Calculated properties

the BaGa(11-20) surface (P6₃/mmc) (14.0 Å thick) was studied in HSEsol, where its calculated energy gap equals 0.00 eV.